{"formula": "Si-Si bond cleavage in SiH2(SiH3)-SiH3 (a cluster model of silicon) by HF2⁻ in aqueous solution", "case": "no extra explicit waters, [etchant] = 1 mol/L, by an associative mechanism", "xc": "DLPNO-CCSD(T)/CBS//B3LYP-D4 plus ωB97M-V/SMD solvation", "remark": "this method missed its lab check; the change with temperature is unreliable; with so few waters the barrier may be far off", "log10 of the Eyring rate per bond in s⁻¹ (80 °C, 1 mol/L of etchant)": -0.2}